Computed values

optB88-vdW//rev-vdW-DF2 gives the reaction NHNH* → NHN* + H* on Mo(321) (remark: not checked against measurements) a ΔE_rxn (species adsorbed separately) of -0.46 eV.
RPBE//rev-vdW-DF2 predicts that the reaction Rh(C2H4)2(Cp)* → Rh(C2H4)(Cp)* + C2H4* on Rh(111) (remark: this method puts whole depositions too far uphill) has a ΔE_rxn (species adsorbed separately) of -0.77 eV.
RPBE//rev-vdW-DF2 predicts that the reaction Ru(C6H6)(chd)* → Ru(cyclo[CCHCHCHCHCH])(chd)* + H* on Ru(0001) precovered with 7.5 H per nm² (1.59 nm² cell, chd: 1,3-cyclohexadiene) has a transition-state energy relative to that on the clean surface, both referenced to the gas phase of 0.24 eV.
HSE06 ΔSCF on r²SCAN+rVV10 geometries gives an Al atom (bonded to 3 C, and to O of the surface) of intact adsorbed AlMe3 on α-quartz SiO2(0001) with 9.7 geminal silanols per nm² (coverage 0.70 per nm²) (remark: its lab check passed, but had no case like this; its calibration, in a metal, may not carry over) an E_B(Al 2p3/2) (adsorbate-free surface E_vac = 0, calibrated to one experimental line) of 77.84 eV.